DFT results

With r2SCAN+rVV10, we obtain for Sb substituting for Si at the coincidence interface of Si-terminated CoSi2(111) with two sheets of graphene (substituting on the most compressed Si site, one solute atom per 1.10 nm², matched at 3:7 surface cells, rotated by 10.9°, graphene strained by 0.1% and 0.1%) (remark: not checked against measurements; an idealized interface, with no sites tried inside the graphene) a segregation energy from a substitutional site in bulk CoSi2 (negative if bound) of 0.00 eV.

With DFT-r2SCAN, we obtain for Sb_Si at the coincidence-site-lattice interface between Si-terminated CoSi2(111) and N-terminated wurtzite AlN(000-1) (one impurity atom per 1.10 nm², near-coincidence match of 9:13 surface cells, in-plane rotation 13.9°, misfit accommodated by straining AlN 0.7% and 0.7%) (remark: not checked against measurements; an idealized interface, with no sites tried inside the AlN) a segregation energy from a substitutional site in bulk CoSi2 (negative if bound) (most stable site) of -1.18 eV.

With DFT-r2SCAN, we obtain for Sb replacing Si at the coincidence-lattice interface between Si-terminated CoSi2(111) and Ta-terminated TaN(0001) in the WC structure (one impurity atom per 0.86 nm², near-coincidence match of 7:12 surface cells, in-plane rotation 10.9°, misfit accommodated by straining TaN -2.2% and -2.2%) (remark: not checked against measurements; an idealized interface, with no sites tried inside the TaN) a segregation energy from a substitutional site in bulk CoSi2 (negative if bound) (most stable site) of -0.17 eV.

With DFT-r2SCAN, we obtain for substitutional S (on Co sites) at the Σ9 (221)[1-10] symmetric tilt grain boundary of cubic fluorite CoSi2 (1 solute atom per 1.27 nm²) (remark: not checked against measurements) a segregation energy from a substitutional site in bulk CoSi2 (negative if bound) (most stable site) of 0.12 eV.